Crystal & Case & Theory & Remark & Initial-state Ga 1s binding-energy shift (relative to its element's mean in the defect-free film) [eV] & Initial-state Ga 1s binding-energy shift (relative to the same atom without the defect) [eV] \\
\hline
amorphous InGaZnO4 of low density (5.24 g/cm³) & Ga atom (bonded to 5 O; 2.46 Å from the defect) at interstitial H (charge +1; as a hydroxyl; nearest metals Ga at 2.4 Å, Ga at 2.5 Å, Ga at 2.5 Å, Ga at 2.6 Å and Zn at 2.8 Å) & r2SCAN & not checked against measurements; a learned potential made the glass; without the cell's charged background, about 0.2 eV higher per unit of positive charge; with the core hole its sign may differ & -0.17 & 0.39 \\
amorphous In-Ga oxide (In:Ga = 1:5) & Ga atom (bonded to 5 O; 2.55 Å from the defect) at interstitial H (charge -1; as a hydroxyl; nearest metals Ga at 2.6 Å, Ga at 2.6 Å, Ga at 2.7 Å, Ga at 2.8 Å and Ga at 2.8 Å) & r2SCAN & not checked against measurements; a learned potential made the glass; metals trap two of the electrons, and in HSE06 such forms are almost never as stable as charge +1; includes a lasting rearrangement of the glass; without the cell's charged background, about 0.2 eV higher per unit of positive charge; with the core hole its sign may differ & 0.30 & -0.17 \\